Simulation summary

Compound; Symmetry; System; experiment; Theory; Remark; Electron affinity χ [eV]
NaLiGa2Te4; I-4; (100) surface, 16.9 Å film; -; DFT-r2SCAN; -; 3.78
Ba₂YNbO₆(110) slab; Fm-3m, No. 225; 12.0 Å film; -; DFT-PBE; -; 2.71
Sn₄PbS₃Te₂(11-20) slab; R3m, No. 160; 8.6 Å film; -; DFT-HSE06; -; 3.40
wurtzite CdTe; P63mc; (10-10) surface, 11.9 Å film; CdTe (zinc blende, F-43m): electron affinity 4.3 eV; HSE06@PBE; -; 3.70
Pb₂ZrTiO₆(010) slab; Amm2, No. 38; 16.0 Å film; -; HSEsol; -; 2.80
Sn₂Ge₂SeS₃; -; sheet; -; rev-vdW-DF2; doubtful; 4.19
InAl3P4; P3m1; (11-20) surface, 9.9 Å film; -; DFT (LDA); -; 4.14
Cs2FI; R-3m; (11-20) surface, 9.6 Å film; -; HSE06@PBE; -; 1.51
ordered Mg₀.₅Zn₀.₅O(010) slab; Pmc2₁, No. 26; 11.2 Å film; -; DFT (LDA); -; 3.51
2H-SiC(11-20) slab; -; 7.7 Å film, hydrogen-capped; -; HSE06@PBE; -; 1.70
InGaAlAs₃(010) slab; Cm, No. 8; 4.2 Å film; -; DFT-PBE; -; 3.59
Ca₃NAs(001) slab; Pnma, No. 62; 13.3 Å film; -; PBE+D3(BJ); -; 1.52
GeS; -; sheet; -; LAK; -; 3.12
GaSe; P-6m2; sheet, 4 layers; GaSe (phase not stated): electron affinity 3.35 eV; HSE06@PBE; -; 3.77
Cu₂WS₂Se₂; Fmm2, No. 42; sheet, 1 layer; -; DFT-PBE; doubtful; 3.71
AgP2BiSe6; R-3; sheet, 2 layers; -; PBE+D3(BJ); -; 4.06
Na₂MgCl₄(100) slab; Pbam, No. 55; 6.9 Å film; -; PBEsol+D3; -; 2.32
Cu₂InAlO₄(11-20) slab; R-3m, No. 166; 6.1 Å film; -; DFT-r2SCAN; -; 4.05
ferroelectric orthorhombic HfO₂(010) slab; -; 5.0 Å film; HfO2 (phase not stated): electron affinity 2.5 eV; HSE06@PBE; -; 3.19
GeSi3; P2/m; (001) surface, 6.8 Å film, hydrogen-capped; -; DFT-PBE; -; 3.59
Ga₂AlAsSb₂(11-20) slab; P3m1, No. 156; 8.5 Å film; -; DFT-HSE06; -; 3.78
SnSSe(110) slab; I4₁md, No. 109; 10.6 Å film; -; DFT-r2SCAN; -; 5.19
wurtzite CdO(11-20) slab; P6₃mc, No. 186; 3.6 Å film; -; DFT-PBEsol; -; 4.49
Mg₂Si; -; (111) film, about 15 Å thick, with Be for the outermost Mg; -; DFT (LDA); -; 4.66
ordered Sn₀.₂₅Ge₀.₇₅I₂; R-3m, No. 166; sheet, 2 layers; -; PBE0@PBE; -; 3.27
Ga₂AlP₃(11-20) slab; P3m1, No. 156; 5.8 Å film; -; PBE+D3; -; 5.01
MgZn3O4; P3m1; (11-20) surface, 6.6 Å film; -; r2SCAN+rVV10; -; 3.81
IrSbTe(100) slab; Pca2₁, No. 29; 12.8 Å film; -; HSE06@PBE; -; 4.50
GaS; P63mc; sheet, 3 layers; -; DFT (LDA); -; 4.03
3R-MoS2; R3m; sheet, 4 layers; MoS2 (P63/mmc): electron affinity 4 eV; DFT (LDA); doubtful; 4.43
LiBGeO₄(100) slab; I-4, No. 82; 6.8 Å film; -; RPBE; -; 3.51
TiPtSi₂(100) slab; Pmn2₁, No. 31; 3.6 Å film; -; DFT (LDA); -; 4.06